| Formula | Symmetry | System | Method | Remark | Result |
|---|---|---|---|---|---|
| Hf5Ta2C7 | C2/m | N substituting for C (site 4 of 4), 1 in 21 | r2SCAN+rVV10 | doubtful: it includes the strain energy of another functional's geometry | substitutional energy -1.96 eV |
| SnCa₆SiO₂ | Pmma | - | HSE06 | - | computed band gap Eg 0.44 eV |
| InPd₉Mg₂ | P4/mmm | neutral vacant Mg site, 24-atom supercell | r2SCAN | - | average outward displacement of the defect's nearest neighbors -0.039 Å; maximum host-atom displacement 0.083 Å |
| SiC₂N₄ | Pn3̄m | Be dopant on a Si site, substituted fraction x = 1/8 | PBEsol | - | a-axis length 6.658 Å; mean dopant-site bond length (CN = 4) 1.663 Å; relative change in volume per atom -0.492 % |
| Ti₂ZrN₃ | I4/mmm | neutral vacant N site (next to 2 Ti and 4 Zr), 30-atom cell, chemical potentials of the pure elements | vdW-DF2 | doubtful: it includes the strain energy of another functional's geometry | E_form 2.91 eV |
| InWO₄ | P2₁/c | - | PET-OMat-S (machine-learned potential) | - | mean atomic volume 12.7 Å^3/atom |
| Co₃Ir₃Ru | P6₃/m | - | PBEsol+DMFT | - | largest long-lived d-shell local moment in the paramagnetic state 0.458 Bohr magnetons; max. instantaneous d moment 1.569 Bohr magnetons |
| SnHfZn₄O₈ | P2/m | - | DD-RSH-CAM | - | computed widest band gap in the vicinity of the Fermi level 4.866 eV; computed E_LUMO − E_HOMO 4.866 eV |
| platinum monoboride | I4/mmm | (100) slab, 9.5 Å thick film | r2SCAN+D3(BJ)-ATM+SOC | - | WF 5.16 eV |
| AuFe₃O | Cmcm | N dopant on an O site, substituted fraction x = 1/6 | HSE06 | - | DOS within ~0.4 eV of EF 0.234 states/eV per atom; electron spin polarization in an energy window around EF -23.46 %; total magnetic moment per cell 62.09 Bohr magnetons; maximum atom-resolved spin moment 3.473 Bohr magnetons |
| RuSi4P4 | P1 | Sn substituting for P (site 4 of 4), 1 in 24 | PET-MAD-S 1.6 (machine-learned potential) | - | substitutional energy 2.56 eV |
| AgRhSr₄ | C2/c | - | optB88-vdW | doubtful: it includes the strain energy of another functional's geometry | heat of formation -0.34 eV atom⁻¹ |
| GaSc₄N₅ | Immm | (010) slab, 8.9 Å thick film | PBEsol | - | E_vac − E_VBM 3.89 eV |
| Ga₄In₂Te₅Se | - | ultrathin sheet | EV93 | doubtful | CBM depth below vacuum 3.11 eV |
| ZrTiTe6 | P-1 | - | HSE06+D3(BJ) | - | DOS within ~0.4 eV of EF 0.234 states/eV per atom |
| Cu₃NiPt₂ | I4₁/amd | (001) slab, 5.5 Å thick film | EAM (force field) | - | surface energy per unit area 2.55 J/m² |